First-principles data

## Ba6PdAu2Ag (R3, #146), neutral interstitial Pd, 30-atom supercell, referenced to the pure elements
vdW-DF2 results
remark: doubtful: it includes the strain energy of another functional's geometry
ΔEf: -1.35 eV

## Li2SrAsH (Cmcm), neutral Li interstitial, 40-atom cell, from the pure elements
r²SCAN+rVV10 results
remark: doubtful: it includes the strain energy of another functional's geometry
ΔEf: 1.92 eV

## Pd5Bi2 (P-1), neutral Pd interstitial, 28-atom cell, Bi-rich
DFT-PBEsol results
ΔEf: 1.33 eV

## Mn2Ga2Ge (P-3m1), neutral Ge interstitial, 30-atom cell, from the pure elements
DFT-r2SCAN results
ΔEf: 1.52 eV

## TiNb2V3N6 (P1, #1), neutral N-site vacancy (site 4 of 6), 36-atom supercell, referenced to the pure elements
DFT-r2SCAN results
remark: doubtful: it includes the strain energy of another functional's geometry
ΔEf: 1.85 eV

## Sr2Pt4Zn3In (P-4m2, #115), neutral Sr-on-Pt antisite defect (site 1 of 3), 30-atom supercell, referenced to the pure elements
OFR2 results
remark: doubtful: it includes the strain energy of another functional's geometry
ΔEf: 2.10 eV

## TaOI2, neutral I-site vacancy (site 1 of 2) in a sheet, 32-atom supercell, referenced to the pure elements
DFT-r2SCAN results
ΔEf: 2.78 eV

## CuAsO4 (C2/c), neutral Cu-on-As antisite, 36-atom cell, from the pure elements
MACE-MPA-0 (machine-learned potential) results
ΔEf: 5.41 eV

## MgLaScIn (F-43m), neutral Sc-on-La antisite, 32-atom cell, from the pure elements
DFT-r2SCAN results
ΔEf: 0.33 eV

## Ti3Cu (P4/mmm), neutral Ti vacancy (next to 4 Cu and 8 Ti), 32-atom cell, Cu-rich
DFT-HSE06 results
remark: doubtful: it includes the strain energy of another functional's geometry
ΔEf: 2.38 eV

## TiRuNiAl (F-43m, #216), neutral Al-on-Ti antisite defect, 32-atom supercell, referenced to the pure elements
DFT-r2SCAN results
ΔEf: 0.03 eV

## WMoSe2Te2 (Pmm2, #25), neutral Mo-site vacancy (next to 4 Se and 2 Te), 24-atom supercell, referenced to the pure elements
r²SCAN+rVV10 results
ΔEf: 4.58 eV